Within DFT (PBE), AuPd2 [P-3m1] (remark: doubtful: it includes the strain energy of another functional's geometry) is found to have a formation energy per atom of 0.0 eV per atom. Within RPBE, monoclinic KNaH₂O₂ [Pm, #6] is found to have a formation energy per atom of -1.3 eV per atom. monoclinic ScGaInN₃ [Pm, #6] (1 + 1 superlattice) was studied in DFT (PBE), where its formation energy per atom equals -0.6 eV per atom. Within r2SCAN meta-GGA, tetragonal AuCuSn [I4/mmm, #139] is found to have a formation energy per atom of -0.1 eV per atom. Within SevenNet-l3i5 (machine-learned potential), tetragonal Fe₂Co₃Pt₃ [P4̄m2, #115] is found to have a formation energy per atom of -0.1 eV per atom. trigonal PtSeTe [P3m1, #156] was studied in PBE+D3(BJ), where its formation energy per atom equals -0.4 eV per atom. Within DFT-LDA, tetragonal Sr₂TiRuO₆ [P4/mmm, #123] (remark: doubtful: it includes the strain energy of another functional's geometry) is found to have a formation energy per atom of -3.0 eV per atom. Pt2Pd3 [Immm] was studied in DFT (PBEsol) (remark: doubtful: it includes the strain energy of another functional's geometry), where its formation energy per atom equals 0.0 eV per atom. Within MACE-MPA-0 (machine-learned potential), SrSeS [Cmme] (2 + 2 superlattice) is found to have a formation energy per atom of -1.3 eV per atom. trigonal VWSi₂C₄ [P3m1, #156] (1 + 1 superlattice) was studied in DFT (PBE), where its formation energy per atom equals 0.2 eV per atom. Within vdW-DF2, orthorhombic ordered Hf₀.₅Ti₀.₅Si [Cmmm, #65] (remark: doubtful: it relaxed to a cell whose proportions differ from the given one's by over 8%) is found to have a formation energy per atom of -0.2 eV per atom. cubic CaCl₂ (calcium chloride) [Fm3̄m, #225] was studied in SevenNet-l3i5 (machine-learned potential), where its formation energy per atom equals -2.4 eV per atom. Experiment gives CaCl2 (Pnnm) a formation enthalpy of -795 kJ/mol (298.15 K).